{"formula": "V2S3", "sg": "No. 167", "case": "(11-20) face, 5.6 Å film", "xc": "r²SCAN", "remark": "doubtful: the cells may be in different spin or electronic states, so their differences needn't come from the stated change", "mean distance to the nearest neighbour [Å]": 2.273, "distance between the film's outermost nuclei [Å]": 5.115, "shortest distance between two atoms [Å]": 2.227}
{"formula": "YCuP", "case": "thin film exposing the (11-20) face, about 8 Å thick (on the ordered crystal's own axes), with Co for the outermost Cu", "xc": "PBEsol", "mean distance to the nearest neighbour [Å]": 2.392, "height between the outermost atoms [Å]": 5.839, "distance from a replaced site to the nearest atom of the rest of the film [Å]": 2.134}
{"formula": "Mg5In4Al", "sg": "No. 123", "case": "(101) face, 9.4 Å film", "xc": "r²SCAN", "mean distance to the nearest neighbour [Å]": 3.021, "distance between the film's outermost nuclei [Å]": 8.937, "shortest distance between two atoms [Å]": 2.809}
{"formula": "Ta4CoSi", "sg": "No. 124", "case": "(101) face, 3.9 Å film", "xc": "r²SCAN", "mean distance to the nearest neighbour [Å]": 2.503, "distance between the film's outermost nuclei [Å]": 2.878, "shortest distance between two atoms [Å]": 2.291}
{"formula": "Hf2TaS5Te", "sg": "No. 8", "case": "2D sheet, 1 layer", "xc": "r2SCAN+D3(BJ)", "mean distance to the nearest neighbour [Å]": 2.536, "height between the outermost atoms [Å]": 3.446, "lattice constant a [Å]": 3.585, "lattice constant b [Å]": 18.68}
{"formula": "AuCu5", "case": "thin film exposing the (10-10) face, about 12 Å thick ({11-20} on the underlying hexagonal axes), with Ni for the outermost Cu", "xc": "PBEsol", "mean distance to the nearest neighbour [Å]": 2.433, "height between the outermost atoms [Å]": 10.02, "distance from a replaced site to the nearest atom of the rest of the film [Å]": 2.319}
{"formula": "Mg3PdIn", "sg": "No. 12", "case": "(100) face, 10.2 Å film", "xc": "r²SCAN", "mean distance to the nearest neighbour [Å]": 2.728, "distance between the film's outermost nuclei [Å]": 8.256, "shortest distance between two atoms [Å]": 2.650}
{"formula": "RhCo4", "sg": "No. 166", "case": "(10-11) face, 8.8 Å film", "xc": "PBEsol", "mean distance to the nearest neighbour [Å]": 2.392, "distance between the film's outermost nuclei [Å]": 7.878, "shortest distance between two atoms [Å]": 2.332}
{"formula": "CaCuIn2", "sg": "No. 63", "case": "(010) face, 16.0 Å film", "xc": "PBEsol", "mean distance to the nearest neighbour [Å]": 2.775, "distance between the film's outermost nuclei [Å]": 14.27, "shortest distance between two atoms [Å]": 2.682}
{"formula": "IrSbAs", "sg": "P21/c", "case": "(110) surface, 8.5 Å film", "xc": "r²SCAN", "mean distance to the nearest neighbour [Å]": 2.461, "distance between the film's outermost nuclei [Å]": 8.615, "shortest distance between two atoms [Å]": 2.312}
{"formula": "VSe2", "sg": "No. 160", "case": "2D sheet, 2 layers", "xc": "r2SCAN+D3(BJ)", "mean distance to the nearest neighbour [Å]": 2.489, "height between the outermost atoms [Å]": 9.528, "mean spacing of the layers [Å]": 6.363}
{"formula": "Y2LuScO6", "sg": "P-6m2", "case": "(11-20) surface, 5.4 Å film", "xc": "HSE06", "mean distance to the nearest neighbour [Å]": 2.083, "distance between the film's outermost nuclei [Å]": 3.683, "shortest distance between two atoms [Å]": 1.940}